* second intermediate in the aqueous cleavage of the Si-F bond of Si(OH)3-F by water (helped by NH3), 3 further explicit waters, etchant at 1 mol/L, associative path; at this point: adduct: B3LYP-D4/C-PCM Si–F_LG distance (LG: leaving group) 1.758 Å
* the first transition state in the aqueous cleavage of the Si-Sb bond of SiH2(OH)-SbH2 (a cluster model of antimony-doped silicon) by water, 3 further explicit waters, in pure water, direct path with no adduct; at this point: Si-O forms, Si-Sb breaks and H transfer: ωB97M-V/SMD//B3LYP-D4 WBI of the Si–Sb bond to the leaving group 0.29, IAO partial charge of the central Si 1.27 e, q_IAO(leaving Sb) -0.49 e, Si-O WBO (bond being formed) 0.59
* gas-phase dissociation Ge(NHMe)(NEtMe)⁻ → Ge(NEtMe)⁻ + NHMe: ωB97M-V//ωB97X-D3(BJ) (remark: not checked against measurements; a ground state's spin is unsure; the ion is at best metastable) dissociation energy at 0 K 2.80 eV
* amorphous multicomponent oxide with In, Ga and Zn cations in a mole ratio of 2:1:1, O atom (bonded to 1 In and 2 Ga; 3.42 Å from the defect) at interstitial H (charge -1; as H on metal; nearest metals Zn at 1.6 Å, Zn at 1.7 Å, In at 2.6 Å, Ga at 2.9 Å and Zn at 3.2 Å): r2SCAN (remark: such values missed their lab check; a learned potential made the glass; usually not the lowest form at this charge; includes a lasting rearrangement of the glass) ¹⁷O QCC (C_Q) 5.05 MHz, quadrupolar asymmetry parameter η_Q 0.53
* CH₂CHOH(ads) → CH₂COH(ads) + H(ads) on the Ir(111) surface: optB88-vdW//rev-vdW-DF2 (remark: not checked against measurements) ΔE_rxn (species adsorbed separately) -0.32 eV
* rutile TiO2 with 1 Al for Ti and 1 F for O in 8 formula units, lowest arrangement found, (001) film at +2% biaxial strain, space group Cm, the ideal rutile cell's axes a ≤ b: PBEsol (remark: not checked against measurements; undoped rutile TiO2 comes out much too soft; includes local shifts around the defects) average a-axis polar displacement of titanium atoms 0.025 Å, average b-axis polar displacement of titanium atoms 0.025 Å, site-averaged Ti polar displacement δ_c 0.054 Å
* gallium mononitride (GaN), gallium-site palladium, net magnetization 3 μB (q = 0), 2 μB (q = -1): HISS (remark: such barriers missed their lab check, and real ones can be far lower) Marcus activation energy for electron capture by the defect in charge state 0 0.86 eV, classical barrier to hole trapping by the defect in charge state -1, from configuration-coordinate curves 1.78 eV, Marcus barrier height for hole trapping at the defect with charge -1 1.36 eV
* aqueous protolysis reaction [Co(NH₃)(H₂O)₅]³⁺ ⇄ [Co(NH₃)(OH)(H₂O)₄]²⁺ + H⁺: DLPNO-CCSD(T)/CBS//B3LYP-D4 plus ωB97M-V/SMD solvation with no outer waters and a literature proton hydration energy (remark: the same calculation in ωB97M-V/SMD missed its lab check; the method's mean absolute error on like measurements is 4.4 log units; a large T1 diagnostic) acid ionization constant (pK_a) at 25 °C -6.5